According to r²SCAN+rVV10 with HSE06 band edges, F-43m TbNiSb(110) on Pm-3m SrTiO3(110) (remark: 4f levels left out) has a valence offset (film less substrate) of 3.13 eV and a conduction offset (film less substrate) of 0.243 eV. At the r²SCAN+rVV10 with HSE06 band edges level, tetragonal rubidium tetrafluoroaluminate (100)/hexagonal molybdenum ditelluride (0001) shows a valence offset (film less substrate) of -4.93 eV and a conduction offset (film less substrate) of 3.52 eV. At the r²SCAN+rVV10 with HSE06 band edges level, cubic strontium fluoride (111)/trigonal CaZn<sub>2</sub>P<sub>2</sub>(0001) shows a valence offset (film less substrate) of -6.06 eV and a conduction offset (film less substrate) of 1.51 eV. According to r²SCAN+rVV10 with HSE06 band edges, cubic cesium lead fluoride (110)/tetragonal copper indium sulfide (101) has a valence offset (film less substrate) of -0.251 eV and a conduction offset (film less substrate) of 1.32 eV. According to r²SCAN+rVV10 with HSE06 band edges, rhombohedral lanthanum aluminate (10-14)/cubic potassium oxide (110), coincidence cell 2 has a valence offset (film less substrate) of -1.76 eV and a conduction offset (film less substrate) of 0.264 eV. At the r²SCAN+rVV10 with HSE06 band edges level, F-43m BeTe(111)B on R-3m RbYS2(0001) shows a valence offset (film less substrate) of 1.90 eV and a conduction offset (film less substrate) of 1.06 eV. According to r²SCAN+rVV10 with HSE06 band edges, F-43m InSb(110) on F-43m CdS(110) has a valence offset (film less substrate) of 1.55 eV and a conduction offset (film less substrate) of -0.474 eV. According to r²SCAN+rVV10 with HSE06 band edges, P42/mnm CoF2(100) on Pbcn AlTaO4(010) has a valence offset (film less substrate) of 0.198 eV and a conduction offset (film less substrate) of 0.183 eV. At the r²SCAN+rVV10 with HSE06 band edges level, perovskite yttrium scandate (001)/cubic magnesium aluminate (110) shows a valence offset (film less substrate) of 0.527 eV and a conduction offset (film less substrate) of -0.440 eV. According to r²SCAN+rVV10 with HSE06 band edges, gallium selenide (0001) [P6<sub>3</sub>/mmc]/hexagonal InGaO<sub>3</sub>(0001) has a valence offset (film less substrate) of 2.23 eV and a conduction offset (film less substrate) of 0.726 eV. According to r²SCAN+rVV10 with HSE06 band edges, hexagonal copper aluminum oxide (10-10)/cubic xenon(111) has a valence offset (film less substrate) of 2.09 eV and a conduction offset (film less substrate) of -1.38 eV. At the r²SCAN+rVV10 with HSE06 band edges level, tetragonal BST50(100) [perovskite (110)]/tetragonal copper gallium diselenide (110) shows a valence offset (film less substrate) of -2.79 eV and a conduction offset (film less substrate) of -0.849 eV. According to r²SCAN+rVV10 with HSE06 band edges, tetragonal CdZnTe<sub>2</sub>(100) [zincblende (110)]/TiSi2-type RuAl<sub>2</sub>(111), coincidence cell 2 has a valence offset (film less substrate) of -0.796 eV and a conduction offset (film less substrate) of 0.139 eV. According to r²SCAN+rVV10 with HSE06 band edges, trigonal calcium metaantimonate (10-12)/cubic barium selenide (100) has a valence offset (film less substrate) of -3.21 eV and a conduction offset (film less substrate) of -1.07 eV. According to r²SCAN+rVV10 with HSE06 band edges, rhombohedral RbLuS<sub>2</sub>(10-14)/β-FeSi<sub>2</sub>(201) has a valence offset (film less substrate) of -1.66 eV and a conduction offset (film less substrate) of -0.0453 eV. At the r²SCAN+rVV10 with HSE06 band edges level, orthorhombic Te<sub>2</sub>SO<sub>7</sub>(010)/trigonal CaCd<sub>2</sub>Sb<sub>2</sub>(10-11) shows a valence offset (film less substrate) of -4.66 eV and a conduction offset (film less substrate) of -0.409 eV.